{"formula": "Na2Cr2AsS6", "sg": "C2/m", "xc": "r2SCAN meta-GGA", "mean electron mass [m_e]": 2.30}
{"formula": "InAlSe3", "sg": "Cmc21", "xc": "r2SCAN+rVV10", "mean electron mass [m_e]": 0.23}
{"formula": "NaAlTe₂", "sg": "I-42d", "xc": "r2SCAN+rVV10", "mean electron mass [m_e]": 0.28}
{"formula": "Ba2ZnTeO6", "sg": "Fm-3m", "xc": "r2SCAN meta-GGA", "mean electron mass [m_e]": 0.25}
{"formula": "Na5TlSn3", "sg": "P21/c", "xc": "r2SCAN meta-GGA", "mean electron mass [m_e]": 0.37}
{"formula": "Y₂Ti₃O₉", "sg": "Pnma", "xc": "r2SCAN meta-GGA", "mean electron mass [m_e]": 1.40}
{"formula": "Li2B12H12", "sg": "P21/c", "xc": "r2SCAN meta-GGA", "mean electron mass [m_e]": 0.54}
{"formula": "Li₃YPu₂Te₆", "sg": "C2/m", "xc": "r2SCAN+rVV10", "mean electron mass [m_e]": 21.00}
{"formula": "C6H6BrN5", "sg": "P21", "xc": "r2SCAN+rVV10", "mean electron mass [m_e]": 7.60}
{"formula": "SrPu₂O₈", "sg": "C2/m", "xc": "r2SCAN meta-GGA", "mean electron mass [m_e]": 4.20}
{"formula": "Cs2Sc2US6", "sg": "C2/m", "xc": "r2SCAN+rVV10", "mean electron mass [m_e]": 3.70}
{"formula": "Li2PbSiSe3S", "sg": "Cm", "xc": "r2SCAN meta-GGA", "mean electron mass [m_e]": 0.46}
{"formula": "C9H11IO3", "sg": "P-1", "xc": "r2SCAN+rVV10", "mean electron mass [m_e]": 4.40}
{"formula": "ZnO (zinc oxide)", "sg": "R3m", "xc": "r2SCAN meta-GGA", "mean electron mass [m_e]": 0.20, "experiment": "ZnO (phase not stated): electron mass 0.24 m_e (single crystal, bare mass, above LO phonon frequency, Faraday effect)"}
{"formula": "NiCN₂ (nickel carbodiimide)", "sg": "P6₃/mmc", "xc": "r2SCAN meta-GGA", "mean electron mass [m_e]": 1.50}
{"formula": "NaLi₂LaP₂", "sg": "P-3m1", "xc": "r2SCAN meta-GGA", "mean electron mass [m_e]": 0.54}
{"formula": "Na₃Ba₂US₆", "sg": "C2/m", "xc": "r2SCAN+rVV10", "mean electron mass [m_e]": 11.00}
{"formula": "CsNa2As", "sg": "Pmmn", "xc": "r2SCAN+rVV10", "mean electron mass [m_e]": 0.16}
{"formula": "C₅H₄O₃N₂", "sg": "Cmc2₁", "xc": "r2SCAN+rVV10", "mean electron mass [m_e]": 3.70}
{"formula": "AgAuAl₂Te₄", "sg": "I-42m", "xc": "r2SCAN+rVV10", "mean electron mass [m_e]": 0.13}
{"formula": "TlCoGaO₄", "sg": "Imma", "xc": "r2SCAN+U", "mean electron mass [m_e]": 0.21}
{"formula": "C₁₂H₂₈N₂O₄Pd", "sg": "P-1", "xc": "r2SCAN+rVV10", "mean electron mass [m_e]": 22.00}
{"formula": "K₂PbPuSe₄", "sg": "P2/m", "xc": "r2SCAN+rVV10", "mean electron mass [m_e]": 7.60}
{"formula": "Mn₃O₄ (manganese(II,III) oxide)", "sg": "C2/m", "xc": "r2SCAN+U", "mean electron mass [m_e]": 1.90}